DFT results

At the anisotropic Eliashberg theory in r2SCAN level, Sc5HfN6 [C2/m] shows a superconducting temperature by anisotropic Eliashberg theory in r2SCAN of 0.0 K.

According to r²SCAN, monoclinic Sc₃SbSe₂ [C2/c, no. 15] has a formation energy of -1.57 eV per atom.

According to r²SCAN, a (1 1 1) slab of tetragonal Zr₅AlPb₂ [I4/mcm, no. 140] has a work function of 3.81 eV.

According to r²SCAN, orthorhombic NbCuGa [Amm2, no. 38] has a phonon-limited resistivity at 300 K along the best direction of 32.29 μΩ cm.

According to HSE, cubic aluminum nitride [F4̄3m, no. 216] has a lattice thermal conductivity in its best direction at 300 K by the Boltzmann equation in HSE06 of 313.63 W/(m K) and a rise in the lattice thermal conductivity in HSE06 at 300 K with one isotope of each element of 0.1 %.

At the r²SCAN level, a (0 0 1) slab of orthorhombic Hf₂ZnN [Cmcm, no. 63] shows a surface energy of 1.79 J/m².

At the r²SCAN level, monoclinic Sr₃Zn₂Bi₄ [C2/m, no. 12] shows a density of 7.10 g/cm³, an energy above competing phases of 22 meV/atom, a cohesive energy of 2.64 eV/atom and a states at Fermi level of 0.18 per eV per atom.

At the r2SCAN+rVV10 level, AuAsS [Pca21] shows a density-of-states mass of the electrons of 0.70 mₑ, a density-of-states mass of the holes of 1.33 mₑ, an electrons' least distance to the next band, among the states near their edge of 0.14 eV, an electron mass in the lightest direction of 0.25 mₑ, an electron mass in the heaviest direction of 0.64 mₑ and a distance from the electrons' edge to the other spin's of 0.00 eV.

According to BSE on r2SCAN, perfluoropentacene (C₂₂F₁₄) has a linear dichroism of the F K edge of 3.59 Mb and a depth of the F K edge's first peak under the conduction band by the Bethe-Salpeter equation of 1.5 eV.

At the isotropic Eliashberg theory in r2SCAN level, Ti2Ga3Al [I-4m2] (spin-orbit: if heavy) shows a superconducting temperature by isotropic Eliashberg theory in r2SCAN, with any correction for spin-orbit coupling of 0.0 K.

According to r²SCAN, a (1 0 0) slab of tetragonal Ta₄Ir₅ [I4/mmm, no. 139] has a surface energy of 2.96 J/m².

At the DD-RSH-CAM with spin-orbit coupling level, orthorhombic AgGaTeSe [I2₁2₁2₁, no. 24] shows a calculated excess of the least direct gap over the band gap by DD-RSH-CAM of 0.00 eV.